Simulation summary

compound	space group	system	theory	remark	result
In₄Al₃Sb₇	Cm	-	M05	-	computed width of the largest electronic gap close to EF 1.816 eV; computed energy gap between occupied and unoccupied states 1.816 eV
SnSi₂Ge₃	C2/m	-	HSE06	-	computed band gap 0.45 eV
YPd₂Si	P6₃/mmc	neutral vacancy on the silicon sublattice, 32-atom cell, from the pure elements	MS1	doubtful: it includes the strain energy of another functional's geometry	formation energy E_f 2.42 eV
La5Au	P4/mmm	Ca substituting for La (next to 12 La), 1 in 20	r2SCAN	-	ΔE_sub 0.16 eV
Cu₂In₂Sb(100)	C2/m	12.9 Å film	TASK	-	density of states within about 0.2 eV of the Fermi energy 0.384 states/eV per atom
L21 TaCo₂Al	-	gallium at the cobalt position, 1 in 16	PBEsol+DMFT	-	largest screened d-shell local moment in the paramagnetic phase 0.562 μ_B; largest instantaneous d-electron local moment 1.471 μ_B
Ru₅Ir₆Co(001)	Immm	17.0 Å film	PBEsol	-	density of states within about 0.2 eV of the Fermi energy 1.152 states/eV per atom; spin polarization around the Fermi energy -1.65 %; maximum spin magnetic moment on a single atom 0.617 μ_B
NbVRu2	P4/mmm	-	HSE06	-	density of states within about 0.2 eV of the Fermi energy 0.631 states/eV per atom; ⟨vF⟩ 4.929 10⁵ m/s
hP12-WB2	P63/mmc	-	GAM	-	density of states within about 0.4 eV of the Fermi energy 0.257 states/eV per atom
SrScAs	I4/mmm	-	PBEsol	-	bulk modulus B0 52 GPa
TaPtS₂Se₂	-	free-standing 2D crystal	PBEsol	-	unit-cell parameter a 3.468 Å; b-axis length 5.925 Å; geometric thickness (center to center of the outermost atoms) 3.251 Å
Ag₂CuSiS₄	I-4	neutral vacancy on the silver sublattice (site 1 of 2), 32-atom cell, from the pure elements	PBEsol	-	formation energy E_f 0.96 eV
W3Se3S2Te	Cm	-	r²SCAN+D3(BJ)	-	volume per atom 20.5 A^3/atom
Mn₂Rh₃Ge	Cmmm	-	r2SCAN	-	volume per atom 13.9 A^3/atom
cubic Rb₃Bi(110)	Fm-3m	12.6 Å film	r²SCAN+SOC	-	density of states within about 0.2 eV of the Fermi energy 0.500 states/eV per atom
Al₃AsSb₂(100)	I-4m2	10.6 Å film	r²SCAN+rVV10	-	ionization potential 5.11 eV
chromium diarsenide	Pnn2	neutral oxygen at an interstitial site, 36-atom cell, As-rich	SCAN+rVV10	doubtful: it includes the strain energy of another functional's geometry	formation energy E_f -0.58 eV
Sr₂MnFeO₆	P4/mmm	neutral vacancy on the oxygen sublattice (next to 1 Fe and 1 Mn), 40-atom cell, from the pure elements	HSE06	doubtful: it includes the strain energy of another functional's geometry	formation energy E_f -0.32 eV
BaMgGe	P2₁3	neutral vacancy on the barium sublattice, 24-atom cell, from the pure elements	PET-OMat-S (machine-learned potential)	-	formation energy E_f 2.69 eV
Pd₂InAl(110)	P4/mmm	13.0 Å film	r²SCAN+SOC	doubtful	density of states within about 0.2 eV of the Fermi energy 0.338 states/eV per atom
K₂NaMnCl₆	I4/m	-	r2SCAN	-	computed width of the largest electronic gap close to EF 1.461 eV; computed energy gap between occupied and unoccupied states 0.715 eV
RaCo₂F₆	P-31m	-	PBEsol	-	unit-cell parameter a 5.349 Å; length of lattice vector c 5.754 Å
SrNiCu₂(11-20)	R3m	10.3 Å film	rVV10	-	computed band gap 0.00 eV
MgHf₄S₈	C2/m	-	HSE06	-	density of states within about 0.4 eV of the Fermi energy 0.293 states/eV per atom